Calculations on In$_2$Y$_6$BO in Fm-3m, cubic with r2SCAN meta-GGA yield an enthalpy of formation of -1.08 eV/atom. With r2SCAN meta-GGA, we obtain for the sodium nickel hydride Na$_2$NiH$_5$ in P4/mmm, tetragonal a real part of the dielectric function at 633 nm of -0.39 and an imaginary permittivity ε″ at 633 nm of 0.21. With r2SCAN meta-GGA, we obtain for the zirconium cobalt nitride Zr$_4$Co$_2$N in Fd-3m, cubic (remark: metallic, and in good metals electrons carry most of the heat) a ratio of bulk modulus to shear modulus of 1.90, a longitudinal wave velocity of 5.96 km/s, a shear wave velocity of 3.31 km/s, an average sound velocity of 3.69 km/s, a Debye temperature θ$_D$ of 435 K and a minimum lattice thermal conductivity of 1.1 W/(m K). With r2SCAN meta-GGA, we obtain for scheelite-type ZnCaF$_4$ an ab-plane hole mass of 10 m0 and an effective hole mass along the crystallographic c axis of 16 m0. With r2SCAN meta-GGA, we obtain for MgCo$_6$Zn$_6$ intermetallic in Immm, orthorhombic a DOS at the Fermi level of 0.39 per eV per atom. Calculations on methylammonium hexafluorosilicate (C$_2$H$_{12}$F$_6$N$_2$Si) in Pnnm, orthorhombic with HSE06 hybrid DFT yield a calculated band-gap energy of 9.29 eV. Calculations on ZnCu$_2$SiTeSe$_3$ in Cm, monoclinic with r²SCAN shifted to the HSE06 gap yield a calculated offset of the absorption onset above the band gap of 0.14 eV, a threshold energy for direct absorption of 10 per micrometer of 2.47 eV, an α$_{dir}$(589 nm) of 5.8 per μm and an ideal PCE at 0.5 μm absorber thickness (direct transitions only) of 28.9 %. With r²SCAN+rVV10, we obtain for BaPtBi in P-6m2 a saturation magnetic polarisation J$_s$ of 0.011 T and a spin polarization at the Fermi level of -20 %. With r²SCAN+U, we obtain for UK$_2$I$_2$Br$_4$ in C2/m, monoclinic a magnetic moment per atom of 0.00 μB/atom. Calculations on C3H7CdCl2NO2 in Pna21 with r²SCAN+rVV10 yield a V$_{zz}$(N) of 1.73 ×10²¹ V/m², an EFG asymmetry (N) of 0.81, a magnitude of e²qQ/h at the N site of 0.853 MHz, a frequency of the uppermost N NQR line of 0.811 MHz, a V$_{zz}$(Cd) of 3.74 ×10²¹ V/m² and an EFG asymmetry (Cd) of 0.70. With HSE06 hybrid DFT, we obtain for Tl2TaBr2Cl4 in C2/m a largest sphere-integrated Ta moment magnitude of 0.54 μ_B. With r2SCAN meta-GGA, we obtain for Y$_2$RhZn$_6$ intermetallic in P-3m1, trigonal an interband contribution to ε$_2$ at 0.5 eV of 70, an interband contribution to ε$_2$ at 0.75 eV of 48, an interband contribution to ε$_2$ at 1 eV of 41, an interband contribution to ε$_2$ at 1.25 eV of 35, an interband contribution to ε$_2$ at 1.5 eV of 29 and an interband contribution to ε$_2$ at 2 eV of 19.